Task: estimate the DFT-r2SCAN result for Mg4SSeTe2 (#8).
Answer: volume per atom 29 Å³/atom